Relaxed structures from a DFT study of interstitial F at the C core of the basal 90° Shockley partial in SiC (P63mc)

They can include metastable forms and reference structures, such as a clean host or a free molecule. Learned potentials proposed many of the starting structures, and made any amorphous part.

The defect in the dipole's cell (C448FSi448, charge +1), relaxed in r2SCAN:
897
Lattice="19.5527 -20.1928 -1.5565 17.7566 20.1928 1.5522 0 0 12.3107" pbc="T T T"
Si 8.983 -2.383 -0.153
C 8.891 -5.505 -0.067
C 17.578 -17.964 -0.019
Si 19.366 -17.339 -0.015
C 19.454 -15.448 -0.013
Si 15.938 -14.795 -0.013
Si 21.24 -14.82 -0.013
C 15.97 -12.904 -0.013
C 21.283 -12.919 -0.013
Si 14.206 -12.275 -0.013
Si 19.511 -12.286 -0.012
Si 24.849 -12.299 -0.013
C 14.205 -10.401 -0.014
C 19.521 -10.395 -0.011
C 24.863 -10.392 -0.011
Si 12.43 -9.792 -0.017
Si 17.743 -9.765 -0.012
Si 23.082 -9.751 -0.01
Si 28.433 -9.756 -0.01
C 12.412 -7.916 -0.023
C 17.722 -7.873 -0.011
C 23.076 -7.842 -0.008
C 28.442 -7.829 -0.006
Si 8.884 -7.358 -0.039
Si 14.174 -7.284 -0.014
Si 19.491 -7.24 -0.009
Si 24.858 -7.195 -0.006
Si 30.234 -7.204 -0.015
C 14.131 -5.406 -0.01
C 19.438 -5.35 -0.007
C 24.83 -5.284 -0.002
C 30.261 -5.287 -0.02
Si 10.648 -4.892 -0.017
Si 5.409 -4.811 -0.029
Si 15.878 -4.749 -0.006
Si 21.203 -4.705 -0.008
Si 32.081 -4.688 -0.013
Si 26.619 -4.616 0.032
C 10.654 -3.062 0.003
C 5.498 -2.916 -0.035
C 15.776 -2.857 0.003
C 21.088 -2.81 -0.01
C 32.163 -2.783 -0.019
Si 13.994 -2.253 0.007
Si 3.792 -2.236 -0.002
Si 19.269 -2.197 -0.004
Si 24.643 -2.115 0.013
Si 30.375 -2.107 -0.03
C 13.8 -0.365 0.041
C 19.059 -0.312 -0.002
C 36.015 -0.303 -0.012
C 26.565 -2.682 0.092
C 4.073 -0.342 0.05
Si 12.015 0.233 0.109
Si 5.94 0.257 0.111
Si 27.17 0.538 0.371
Si 9.456 0.215 1.298
C 8.068 -3.035 1.361
Si 25.079 0.535 1.405
C 20.227 -17.979 1.526
Si 22.03 -17.357 1.529
C 22.116 -15.463 1.528
C 16.806 -15.432 1.525
Si 18.583 -14.807 1.525
Si 23.912 -14.843 1.525
C 13.326 -12.882 1.526
C 18.623 -12.912 1.526
C 23.951 -12.934 1.526
Si 16.856 -12.281 1.525
Si 22.176 -12.291 1.527
C 11.55 -10.411 1.524
C 16.861 -10.398 1.526
C 22.19 -10.392 1.529
C 27.54 -10.403 1.53
Si 9.774 -9.811 1.52
Si 15.086 -9.778 1.525
Si 20.408 -9.76 1.529
Si 25.759 -9.75 1.529
C 9.767 -7.945 1.506
C 15.065 -7.894 1.523
C 20.392 -7.861 1.53
C 25.762 -7.829 1.532
Si 11.533 -7.33 1.523
Si 16.827 -7.257 1.528
Si 22.168 -7.223 1.531
Si 27.549 -7.185 1.537
C 6.256 -5.456 1.507
C 11.513 -5.468 1.527
C 16.775 -5.372 1.531
C 22.12 -5.329 1.533
C 27.557 -5.266 1.548
Si 8.029 -4.884 1.454
Si 13.248 -4.79 1.53
Si 18.531 -4.726 1.532
Si 23.893 -4.674 1.535
Si 29.385 -4.654 1.533
C 2.89 -2.869 1.526
C 13.176 -2.898 1.547
C 18.417 -2.833 1.535
C 23.777 -2.78 1.537
C 29.455 -2.758 1.532
Si 6.372 -2.357 1.516
Si 11.411 -2.311 1.538
Si 16.619 -2.217 1.543
Si 21.941 -2.174 1.534
Si 33.116 -2.172 1.523
C 1.35 -0.316 1.539
C 21.694 -0.292 1.532
C 33.361 -0.28 1.496
Si 19.897 0.329 1.542
Si 35.159 0.338 1.517
Si 29.926 0.395 1.523
C 8.974 2.112 1.459
C 3.35 2.197 1.546
C 19.725 2.221 1.545
Si 10.763 2.772 1.544
Si 21.47 2.865 1.541
Si 31.857 2.894 1.541
C 5.245 4.705 1.542
C 10.691 4.671 1.547
C 16.07 4.714 1.548
C 21.396 4.75 1.546
C 31.921 4.78 1.541
Si 7.047 5.34 1.535
Si 12.474 5.323 1.55
Si 17.84 5.356 1.545
Si 28.426 5.458 1.546
C 7.073 7.249 1.542
C 12.445 7.231 1.547
C 17.798 7.252 1.544
C 23.118 7.284 1.545
C 28.426 7.323 1.541
Si 10.656 7.862 1.547
Si 16.014 7.871 1.546
Si 21.341 7.887 1.543
Si 26.651 7.914 1.546
C 10.658 9.777 1.547
C 16.007 9.766 1.545
C 21.328 9.766 1.54
C 26.644 9.777 1.535
Si 14.229 10.404 1.546
Si 19.557 10.396 1.542
Si 24.867 10.38 1.537
C 14.251 12.31 1.547
C 19.572 12.288 1.541
C 24.867 12.25 1.53
Si 16.039 12.93 1.545
Si 21.347 12.898 1.538
C 16.096 14.825 1.545
C 21.392 14.784 1.535
Si 17.89 15.45 1.543
C 18.006 17.347 1.546
Si 16.255 17.995 1.546
Si 27.662 -2.092 1.608
C 11.2 -0.417 1.641
C 16.406 -0.331 1.562
Si 3.155 0.307 1.553
Si 14.594 0.287 1.591
C 14.389 2.18 1.561
C 30.083 2.289 1.557
C 24.911 2.387 1.552
Si 5.171 2.807 1.55
Si 16.16 2.824 1.552
Si 26.662 2.991 1.602
C 26.665 4.848 1.572
Si 23.147 5.404 1.551
C 6.754 -0.52 1.738
C 28.157 -0.238 1.737
C 8.27 -0.533 2.477
Si 8.811 -2.364 2.897
Si 8.884 -7.348 3.039
C 8.881 -5.487 3.013
Si 10.621 -4.839 3.046
Si 24.684 -2.118 3.045
C 24.411 -0.236 3.002
C 30.821 -0.248 3.013
Si 32.564 0.361 3.049
Si 7.939 2.736 2.996
C 7.95 4.654 3.043
C 17.574 -17.964 3.062
Si 19.363 -17.34 3.065
C 19.451 -15.448 3.065
Si 15.949 -14.782 3.065
Si 21.237 -14.82 3.066
C 15.977 -12.897 3.066
C 21.281 -12.919 3.066
Si 14.209 -12.278 3.066
Si 19.51 -12.286 3.066
Si 24.853 -12.308 3.064
C 14.208 -10.405 3.065
C 19.52 -10.395 3.067
C 24.866 -10.397 3.067
Si 12.434 -9.798 3.062
Si 17.742 -9.767 3.066
Si 23.084 -9.754 3.068
Si 28.433 -9.756 3.07
C 12.421 -7.929 3.056
C 17.721 -7.874 3.067
C 23.077 -7.844 3.069
C 28.442 -7.829 3.077
Si 14.178 -7.288 3.061
Si 19.49 -7.241 3.069
Si 24.859 -7.197 3.071
Si 30.235 -7.204 3.078
C 14.139 -5.41 3.062
C 19.436 -5.352 3.072
C 24.833 -5.288 3.071
C 30.263 -5.288 3.084
Si 5.404 -4.822 3.052
Si 15.881 -4.749 3.071
Si 21.202 -4.707 3.072
Si 32.087 -4.696 3.073
Si 26.622 -4.619 3.077
C 5.489 -2.941 3.055
C 10.576 -2.943 3.056
C 15.781 -2.855 3.08
C 21.083 -2.815 3.072
C 32.184 -2.801 3.076
C 26.573 -2.687 3.079
Si 3.777 -2.247 3.066
Si 13.998 -2.249 3.087
Si 19.268 -2.199 3.076
Si 30.413 -2.111 3.069
C 13.736 -0.365 3.149
C 3.972 -0.348 3.095
C 19.052 -0.315 3.076
C 35.999 -0.302 3.066
Si 5.764 0.245 3.125
Si 0.496 0.323 3.08
Si 17.257 0.311 3.091
Si 22.555 0.36 3.051
C 6.064 2.135 3.067
C 11.675 2.122 3.107
C 17.073 2.205 3.089
C 22.354 2.247 3.083
C 32.71 2.256 3.074
C 27.527 2.378 3.148
Si 13.464 2.788 3.102
Si 18.828 2.844 3.083
Si 24.071 2.93 3.102
Si 34.484 2.871 3.073
Si 29.277 2.999 3.092
C 13.38 4.684 3.09
C 18.741 4.731 3.084
C 24.03 4.802 3.1
C 29.3 4.852 3.081
Si 9.758 5.288 3.079
Si 15.16 5.338 3.088
Si 20.501 5.374 3.084
Si 25.782 5.444 3.106
Si 31.07 5.436 3.08
C 9.757 7.213 3.084
C 15.122 7.24 3.085
C 20.463 7.263 3.082
C 25.769 7.312 3.089
Si 7.977 7.873 3.082
Si 13.334 7.863 3.087
Si 18.683 7.878 3.082
Si 23.993 7.902 3.084
Si 29.311 7.917 3.08
C 13.332 9.769 3.087
C 18.672 9.766 3.081
C 23.983 9.77 3.076
Si 11.553 10.422 3.086
Si 16.898 10.399 3.083
Si 22.21 10.388 3.078
C 11.568 12.345 3.087
C 16.918 12.298 3.083
C 22.216 12.271 3.075
Si 18.698 12.917 3.081
Si 23.989 12.864 3.068
Si 13.366 12.952 3.085
C 18.753 14.809 3.08
C 13.412 14.852 3.084
Si 20.536 15.427 3.076
Si 15.22 15.467 3.083
C 15.328 17.366 3.082
Si 18.909 17.98 3.084
Si 11.878 0.223 3.207
Si 27.876 0.565 3.443
Si 8.336 0.216 4.263
Si 8.017 -4.881 4.542
C 8.046 -3.021 4.47
Si 29.97 0.541 4.471
C 8.787 2.08 4.517
C 20.229 -17.979 4.603
Si 22.031 -17.357 4.605
C 22.117 -15.464 4.603
C 16.804 -15.434 4.604
Si 18.582 -14.809 4.605
Si 23.915 -14.846 4.6
C 13.323 -12.889 4.605
C 18.623 -12.913 4.605
C 23.952 -12.938 4.602
Si 16.857 -12.281 4.606
Si 22.177 -12.293 4.604
C 11.551 -10.411 4.601
C 16.861 -10.398 4.606
C 22.191 -10.394 4.606
C 27.539 -10.41 4.605
Si 9.775 -9.813 4.595
Si 15.086 -9.776 4.604
Si 20.409 -9.76 4.606
Si 25.76 -9.752 4.607
C 9.768 -7.947 4.579
C 15.064 -7.892 4.603
C 20.394 -7.859 4.608
C 25.761 -7.829 4.61
Si 11.533 -7.329 4.585
Si 16.827 -7.257 4.606
Si 22.171 -7.222 4.609
Si 27.544 -7.176 4.616
C 6.255 -5.469 4.584
C 11.513 -5.463 4.577
C 16.775 -5.372 4.61
C 22.127 -5.324 4.61
C 27.535 -5.243 4.627
Si 13.258 -4.806 4.601
Si 18.53 -4.727 4.611
Si 23.905 -4.667 4.608
Si 29.339 -4.603 4.61
C 2.878 -2.868 4.601
C 13.197 -2.927 4.612
C 18.417 -2.834 4.616
C 23.811 -2.765 4.6
C 29.338 -2.629 4.605
Si 11.441 -2.374 4.613
Si 6.369 -2.305 4.583
Si 16.621 -2.218 4.621
Si 21.952 -2.172 4.605
Si 33.127 -2.174 4.606
C 1.346 -0.317 4.626
C 16.419 -0.332 4.631
C 21.696 -0.292 4.582
C 33.362 -0.282 4.604
Si 3.153 0.303 4.641
Si 19.896 0.328 4.606
Si 35.158 0.338 4.612
Si 25.119 0.388 4.601
C 3.357 2.191 4.625
C 14.402 2.179 4.636
C 19.721 2.22 4.621
C 24.958 2.286 4.633
C 30.141 2.391 4.62
Si 10.687 2.684 4.612
Si 5.186 2.791 4.62
Si 16.166 2.826 4.629
Si 21.463 2.865 4.619
Si 31.891 2.937 4.615
C 10.653 4.617 4.622
C 5.25 4.691 4.618
C 16.072 4.714 4.626
C 21.393 4.752 4.622
C 26.662 4.834 4.648
C 31.941 4.809 4.617
Si 7.059 5.299 4.602
Si 12.453 5.296 4.625
Si 17.841 5.357 4.623
Si 23.14 5.416 4.627
Si 28.426 5.447 4.63
C 7.078 7.224 4.615
C 12.434 7.215 4.623
C 17.799 7.252 4.622
C 23.114 7.291 4.623
C 28.426 7.316 4.621
Si 10.652 7.856 4.623
Si 16.014 7.87 4.623
Si 21.339 7.889 4.621
Si 26.652 7.912 4.624
C 10.657 9.773 4.624
C 16.006 9.765 4.622
C 21.326 9.767 4.618
C 26.644 9.774 4.613
Si 14.229 10.404 4.624
Si 19.555 10.395 4.62
Si 24.868 10.381 4.613
C 14.251 12.312 4.624
C 19.57 12.286 4.619
C 24.867 12.253 4.605
Si 16.039 12.93 4.622
Si 21.343 12.895 4.614
C 16.094 14.825 4.621
C 21.386 14.778 4.613
Si 17.887 15.45 4.619
C 18 17.349 4.62
Si 16.249 17.995 4.622
Si 27.38 -2.063 4.674
C 6.593 -0.412 4.665
Si 14.618 0.287 4.65
Si 26.669 2.973 4.675
C 11.077 -0.543 4.803
C 26.895 -0.231 4.799
C 9.548 -0.569 5.392
Si 8.995 -2.397 5.903
C 17.579 -17.965 6.138
Si 19.367 -17.34 6.143
C 19.454 -15.449 6.143
Si 15.938 -14.795 6.142
Si 21.241 -14.821 6.144
C 15.97 -12.905 6.143
C 21.283 -12.92 6.144
Si 14.206 -12.276 6.142
Si 19.511 -12.287 6.144
Si 24.853 -12.308 6.141
C 14.205 -10.402 6.142
C 19.521 -10.395 6.144
C 24.866 -10.398 6.145
Si 12.431 -9.793 6.139
Si 17.743 -9.765 6.144
Si 23.084 -9.754 6.145
Si 28.433 -9.759 6.144
C 12.413 -7.917 6.134
C 17.722 -7.873 6.145
C 23.077 -7.844 6.147
C 28.442 -7.831 6.149
Si 8.886 -7.363 6.113
Si 14.175 -7.286 6.142
Si 19.492 -7.241 6.147
Si 24.859 -7.196 6.149
Si 30.234 -7.204 6.14
C 8.894 -5.507 6.08
C 14.134 -5.409 6.146
C 19.438 -5.351 6.149
C 30.261 -5.288 6.135
Si 10.653 -4.896 6.127
Si 5.394 -4.83 6.111
Si 15.88 -4.751 6.15
Si 21.204 -4.705 6.148
Si 32.081 -4.689 6.143
C 10.659 -3.064 6.133
C 5.458 -2.942 6.094
C 21.088 -2.81 6.147
C 32.164 -2.783 6.137
Si 3.76 -2.239 6.14
Si 30.375 -2.107 6.125
C 24.235 -0.26 6.105
C 36.012 -0.304 6.146
C 30.643 -0.215 6.078
Si 22.491 0.351 6.132
Si 32.496 0.372 6.122
Si 7.932 2.712 6.098
C 7.952 4.634 6.139
Si 23.989 12.857 6.144
C 24.83 -5.285 6.154
Si 26.619 -4.617 6.188
C 15.78 -2.86 6.159
C 26.565 -2.683 6.247
Si 13.999 -2.26 6.16
Si 19.27 -2.198 6.153
Si 24.643 -2.115 6.169
C 13.798 -0.372 6.189
C 4.015 -0.346 6.191
C 19.06 -0.312 6.158
Si 5.851 0.246 6.202
Si 12.012 0.214 6.22
Si 0.496 0.323 6.16
Si 17.249 0.311 6.174
C 6.074 2.134 6.171
C 11.684 2.106 6.156
C 17.068 2.203 6.171
C 22.346 2.247 6.154
C 32.698 2.257 6.153
C 27.515 2.355 6.227
Si 13.465 2.791 6.164
Si 18.826 2.841 6.164
Si 24.066 2.934 6.155
Si 29.268 2.947 6.174
Si 34.48 2.868 6.155
C 13.378 4.683 6.164
C 18.74 4.729 6.163
C 24.027 4.804 6.159
C 29.293 4.821 6.167
Si 9.755 5.276 6.156
Si 15.159 5.337 6.162
Si 20.501 5.372 6.162
Si 25.782 5.442 6.18
Si 31.063 5.425 6.158
C 9.757 7.205 6.16
C 15.121 7.238 6.161
C 20.462 7.262 6.161
C 25.769 7.31 6.165
Si 7.977 7.864 6.155
Si 13.332 7.857 6.162
Si 18.682 7.877 6.161
Si 23.993 7.901 6.161
Si 29.311 7.918 6.158
C 13.333 9.763 6.162
C 18.671 9.765 6.159
C 23.983 9.77 6.154
Si 11.555 10.415 6.163
Si 16.897 10.398 6.161
Si 22.209 10.387 6.155
C 11.574 12.332 6.165
C 16.917 12.297 6.161
C 22.215 12.268 6.152
Si 13.368 12.949 6.165
Si 18.696 12.916 6.158
C 13.418 14.848 6.166
C 18.749 14.808 6.157
Si 20.53 15.426 6.151
Si 15.223 15.466 6.163
C 15.335 17.365 6.164
Si 18.901 17.98 6.161
Si 27.17 0.538 6.526
Si 9.418 0.14 7.178
C 8.045 -3.028 7.454
Si 8.032 -4.908 7.595
Si 6.292 -2.433 7.643
Si 25.08 0.536 7.56
C 8.934 2.032 7.572
C 20.231 -17.979 7.684
Si 22.036 -17.359 7.687
C 22.119 -15.465 7.684
C 16.806 -15.432 7.68
Si 18.583 -14.807 7.681
Si 23.918 -14.849 7.679
C 13.326 -12.882 7.682
C 18.623 -12.912 7.682
C 23.954 -12.939 7.681
Si 16.856 -12.281 7.681
Si 22.178 -12.293 7.682
C 11.549 -10.41 7.679
C 16.86 -10.398 7.681
C 22.191 -10.394 7.684
C 27.54 -10.408 7.683
Si 9.774 -9.81 7.676
Si 15.086 -9.777 7.681
Si 20.409 -9.761 7.684
Si 25.76 -9.752 7.683
C 9.765 -7.942 7.662
C 15.064 -7.894 7.68
C 20.392 -7.861 7.686
C 25.763 -7.831 7.687
Si 11.533 -7.329 7.678
Si 16.827 -7.257 7.684
Si 22.168 -7.224 7.686
Si 27.549 -7.186 7.692
C 11.51 -5.464 7.681
C 6.254 -5.447 7.66
C 16.774 -5.372 7.688
C 22.12 -5.33 7.688
C 27.557 -5.267 7.703
Si 13.248 -4.791 7.683
Si 18.529 -4.726 7.689
Si 23.893 -4.674 7.69
Si 29.385 -4.655 7.688
C 2.889 -2.87 7.687
C 13.168 -2.901 7.696
C 18.414 -2.833 7.693
C 23.777 -2.78 7.692
C 29.455 -2.758 7.688
Si 11.402 -2.319 7.667
Si 16.614 -2.217 7.701
Si 21.941 -2.174 7.69
Si 33.116 -2.173 7.68
C 11.136 -0.444 7.725
C 1.347 -0.318 7.702
C 16.394 -0.331 7.72
C 21.695 -0.292 7.688
C 33.361 -0.28 7.653
Si 3.15 0.304 7.711
Si 14.573 0.283 7.748
Si 19.897 0.329 7.7
Si 35.16 0.337 7.676
Si 29.926 0.395 7.678
C 3.351 2.192 7.702
C 14.376 2.175 7.717
C 19.725 2.221 7.701
C 30.083 2.289 7.712
C 24.911 2.387 7.707
Si 10.737 2.727 7.688
Si 5.174 2.797 7.693
Si 16.152 2.821 7.709
Si 21.47 2.865 7.697
Si 31.857 2.894 7.697
C 10.674 4.638 7.697
C 5.248 4.694 7.695
C 16.065 4.711 7.703
C 21.396 4.75 7.701
C 26.665 4.848 7.728
C 31.921 4.78 7.696
Si 7.055 5.306 7.675
Si 12.463 5.306 7.703
Si 17.837 5.354 7.701
Si 23.147 5.404 7.706
Si 28.426 5.458 7.702
C 7.077 7.226 7.691
C 12.439 7.219 7.702
C 17.796 7.25 7.7
C 23.118 7.284 7.701
C 28.426 7.323 7.696
Si 10.653 7.853 7.699
Si 16.011 7.868 7.701
Si 21.341 7.886 7.699
Si 26.651 7.914 7.701
C 10.657 9.771 7.701
C 16.006 9.764 7.7
C 21.328 9.766 7.696
C 26.644 9.777 7.691
Si 14.228 10.402 7.701
Si 19.556 10.394 7.697
Si 24.867 10.38 7.692
C 14.251 12.309 7.702
C 19.569 12.285 7.696
C 24.866 12.251 7.685
Si 16.039 12.929 7.7
Si 21.342 12.893 7.691
C 16.095 14.824 7.701
C 21.382 14.776 7.688
Si 17.888 15.449 7.699
C 18.004 17.346 7.703
Si 16.253 17.995 7.703
Si 27.662 -2.092 7.763
C 6.644 -0.568 7.78
Si 26.662 2.992 7.757
C 28.157 -0.239 7.892
C 8.057 -0.908 8.013
Si 8.785 -2.424 9.042
C 17.574 -17.963 9.217
Si 19.364 -17.338 9.22
C 19.452 -15.447 9.22
Si 15.948 -14.781 9.22
Si 21.239 -14.82 9.22
C 15.977 -12.896 9.221
C 21.282 -12.919 9.221
Si 14.208 -12.277 9.222
Si 19.51 -12.286 9.221
Si 24.854 -12.307 9.217
C 14.207 -10.404 9.221
C 19.52 -10.395 9.222
C 24.867 -10.397 9.222
Si 12.433 -9.796 9.217
Si 17.742 -9.767 9.222
Si 23.084 -9.754 9.223
Si 28.433 -9.757 9.224
C 12.419 -7.926 9.212
C 17.721 -7.874 9.223
C 23.077 -7.844 9.225
C 28.442 -7.829 9.232
Si 8.883 -7.344 9.195
Si 14.176 -7.286 9.217
Si 19.49 -7.241 9.224
Si 24.859 -7.197 9.225
Si 30.235 -7.204 9.232
C 8.877 -5.471 9.165
C 14.134 -5.407 9.22
C 19.436 -5.352 9.227
C 24.833 -5.288 9.226
C 30.263 -5.288 9.24
Si 5.406 -4.828 9.221
Si 10.624 -4.834 9.199
Si 15.877 -4.747 9.227
Si 21.201 -4.707 9.227
Si 32.087 -4.696 9.228
Si 26.622 -4.619 9.232
C 5.498 -2.942 9.231
C 10.563 -2.925 9.2
C 15.768 -2.853 9.236
C 21.081 -2.815 9.228
C 32.183 -2.801 9.231
C 26.573 -2.687 9.234
Si 3.779 -2.247 9.229
Si 13.978 -2.248 9.242
Si 19.266 -2.199 9.232
Si 24.684 -2.118 9.201
Si 30.413 -2.111 9.224
C 19.048 -0.315 9.231
C 36.003 -0.301 9.226
C 24.411 -0.236 9.157
C 30.82 -0.248 9.168
Si 0.502 0.323 9.242
Si 17.25 0.311 9.246
Si 22.556 0.361 9.206
Si 32.563 0.362 9.205
C 6.074 2.118 9.213
C 17.069 2.204 9.243
C 22.355 2.248 9.238
C 32.71 2.256 9.229
Si 7.935 2.715 9.162
Si 18.825 2.844 9.238
Si 34.484 2.872 9.229
Si 29.276 2.999 9.247
C 7.955 4.635 9.197
C 13.37 4.676 9.245
C 18.74 4.731 9.239
C 29.3 4.852 9.236
Si 9.759 5.279 9.233
Si 15.154 5.333 9.242
Si 20.5 5.374 9.239
Si 31.07 5.436 9.235
C 9.757 7.206 9.238
C 15.119 7.237 9.24
C 20.462 7.263 9.238
C 25.769 7.312 9.244
Si 7.978 7.866 9.232
Si 13.332 7.86 9.241
Si 18.682 7.877 9.238
Si 23.993 7.902 9.239
Si 29.31 7.918 9.236
C 13.331 9.766 9.24
C 18.671 9.765 9.237
C 23.983 9.771 9.232
Si 11.553 10.42 9.24
Si 16.897 10.398 9.238
Si 22.21 10.389 9.233
C 11.569 12.344 9.242
C 16.918 12.297 9.238
C 22.217 12.273 9.23
Si 18.697 12.916 9.236
Si 23.989 12.863 9.222
Si 13.366 12.952 9.24
C 18.753 14.808 9.237
C 13.412 14.852 9.239
Si 20.535 15.425 9.232
Si 15.221 15.467 9.24
C 15.329 17.366 9.24
Si 18.907 17.979 9.244
C 4.002 -0.35 9.253
C 13.685 -0.368 9.298
Si 5.799 0.237 9.285
C 11.637 2.109 9.268
C 27.527 2.378 9.303
Si 13.443 2.777 9.258
Si 24.071 2.93 9.257
C 24.03 4.802 9.256
Si 25.782 5.445 9.261
F 9.221 0.195 9.415
Si 11.796 0.209 9.353
Si 27.876 0.565 9.598
Si 29.97 0.541 10.626
C 9.766 -7.942 10.734
Si 11.531 -7.324 10.741
C 6.263 -5.46 10.747
C 11.506 -5.455 10.734
Si 8.026 -4.872 10.711
C 8.07 -2.994 10.655
C 21.695 -0.292 10.737
C 20.231 -17.977 10.756
Si 22.034 -17.355 10.761
C 22.119 -15.462 10.757
C 16.804 -15.434 10.759
Si 18.582 -14.808 10.76
Si 23.917 -14.845 10.756
C 13.322 -12.889 10.761
C 18.623 -12.912 10.76
C 23.954 -12.936 10.756
Si 16.856 -12.28 10.761
Si 22.177 -12.292 10.759
C 11.55 -10.409 10.756
C 16.86 -10.397 10.761
C 22.191 -10.393 10.761
C 27.538 -10.405 10.76
Si 9.774 -9.81 10.75
Si 15.085 -9.775 10.759
Si 20.409 -9.759 10.761
Si 25.759 -9.749 10.762
C 15.063 -7.891 10.758
C 20.394 -7.859 10.763
C 25.761 -7.827 10.765
Si 16.826 -7.256 10.761
Si 22.171 -7.221 10.764
Si 27.544 -7.176 10.771
C 16.773 -5.371 10.765
C 22.127 -5.324 10.765
C 27.535 -5.242 10.782
Si 13.251 -4.799 10.759
Si 18.528 -4.726 10.766
Si 23.905 -4.667 10.763
Si 29.339 -4.603 10.765
C 2.893 -2.863 10.767
C 13.177 -2.917 10.77
C 18.412 -2.833 10.77
C 23.811 -2.765 10.755
C 29.338 -2.629 10.76
Si 11.412 -2.365 10.797
Si 6.396 -2.29 10.76
Si 16.613 -2.217 10.774
Si 21.952 -2.172 10.76
Si 33.127 -2.173 10.761
Si 27.38 -2.063 10.829
C 6.682 -0.377 10.807
C 1.369 -0.316 10.786
C 16.404 -0.331 10.782
C 33.362 -0.281 10.759
Si 3.186 0.304 10.807
Si 14.593 0.286 10.8
Si 19.895 0.328 10.759
Si 35.158 0.339 10.768
Si 8.414 0.378 10.814
Si 25.12 0.388 10.756
C 3.37 2.19 10.784
C 8.77 2.197 10.783
C 14.393 2.179 10.788
C 19.72 2.221 10.775
C 24.958 2.286 10.788
C 30.141 2.391 10.775
Si 10.691 2.715 10.799
Si 5.2 2.784 10.785
Si 16.161 2.824 10.782
Si 21.463 2.866 10.774
Si 31.891 2.937 10.77
Si 26.669 2.973 10.831
C 10.658 4.636 10.785
C 5.258 4.686 10.773
C 16.07 4.714 10.78
C 21.393 4.752 10.777
C 26.662 4.834 10.803
C 31.94 4.809 10.772
Si 7.062 5.304 10.759
Si 12.456 5.304 10.783
Si 17.84 5.356 10.778
Si 23.14 5.416 10.782
Si 28.426 5.447 10.785
C 7.08 7.226 10.767
C 12.437 7.22 10.78
C 17.798 7.252 10.777
C 23.114 7.292 10.778
C 28.426 7.317 10.777
Si 10.653 7.86 10.776
Si 16.013 7.87 10.777
Si 21.339 7.89 10.776
Si 26.651 7.913 10.78
C 10.657 9.775 10.778
C 16.006 9.765 10.777
C 21.327 9.769 10.773
C 26.643 9.776 10.768
Si 14.229 10.405 10.778
Si 19.556 10.395 10.775
Si 24.868 10.383 10.769
C 14.251 12.312 10.778
C 19.571 12.287 10.774
C 24.867 12.258 10.761
Si 16.039 12.93 10.777
Si 21.344 12.895 10.771
C 16.095 14.825 10.777
C 21.389 14.78 10.77
Si 17.889 15.451 10.777
C 18.004 17.35 10.781
Si 16.251 17.995 10.78
C 26.895 -0.231 10.954
C 11.05 -0.545 11.058
C 9.52 -0.559 11.842
C 30.642 -0.215 12.233
C 24.235 -0.26 12.26
Si 0.501 0.325 12.313
Si 17.247 0.311 12.323
Si 22.491 0.351 12.286
Si 32.495 0.372 12.276
C 11.694 2.127 12.326
C 6.098 2.154 12.349
C 17.068 2.204 12.322
C 22.346 2.247 12.309
C 32.698 2.257 12.308
Si 7.938 2.806 12.328
Si 13.472 2.799 12.323
Si 18.826 2.841 12.317
Si 24.066 2.934 12.311
Si 29.268 2.947 12.33
Si 34.479 2.869 12.309
C 7.949 4.695 12.321
C 13.384 4.692 12.321
C 18.74 4.729 12.317
C 24.027 4.804 12.314
C 29.293 4.821 12.322
Si 9.762 5.304 12.32
Si 15.163 5.341 12.318
Si 20.501 5.373 12.317
Si 25.782 5.442 12.335
Si 31.063 5.425 12.313
C 9.76 7.223 12.318
C 15.124 7.242 12.317
C 20.462 7.263 12.315
C 25.769 7.311 12.321
Si 7.976 7.872 12.312
Si 13.336 7.864 12.317
Si 18.682 7.878 12.316
Si 23.993 7.902 12.316
Si 29.31 7.919 12.313
C 13.334 9.768 12.316
C 18.671 9.766 12.314
C 23.983 9.772 12.309
Si 11.555 10.417 12.318
Si 16.897 10.399 12.316
Si 22.211 10.389 12.311
C 11.574 12.334 12.32
C 16.918 12.298 12.316
C 22.218 12.272 12.308
Si 13.369 12.949 12.32
Si 18.698 12.918 12.314
Si 23.992 12.862 12.305
C 13.418 14.849 12.321
C 18.754 14.81 12.314
Si 20.537 15.429 12.312
Si 15.224 15.466 12.318
C 15.335 17.365 12.32
Si 18.911 17.981 12.322
C 27.515 2.355 12.382
